Calculations on CsCl-type OsAl(110) with one adsorbed H atom per cell (102 Å² surface cell) with LAK + Boltzmann transport (remark: the same calculation in r2SCAN missed its lab check on pure metals; the bare face reconstructs in this cell) yield a degree of diffuse electron scattering, 1 - p (0 when purely specular) of 0.625, a current-direction-averaged slope of film resistivity versus inverse thickness per surface, thick-film limit of 6.93 μΩ cm nm, a (ρ − ρ_bulk)·d per surface of a thick film, current parallel to [001] of 3.14 μΩ cm nm, a (ρ − ρ_bulk)·d per surface of a thick film, current parallel to [11̄0] of 10.72 μΩ cm nm, a σd (diffuse scattering, per defect) of 7.1 Å² and a surface-defect resistivity increase times thickness, referred to the clean surface, per 1 nm⁻² of defects of 0.78 μΩ cm nm.
With r2SCAN + Boltzmann transport, we obtain for clean, flat fcc Cu(111) surface (89 Å² surface supercell) (remark: this method missed its lab check) a degree of diffuse electron scattering, 1 - p (0 when purely specular) of 0.199, a resistivity increase due to surface scattering times film thickness, per surface, for thick films of 2.32 μΩ cm nm, a complement of the specularity parameter, 1 - p, before structural relaxation (0 for specular scattering) of 0.199 and a surface-scattering contribution to the resistivity–thickness product per surface, thick-film limit, for fully diffuse scattering (p = 0) of 11.66 μΩ cm nm.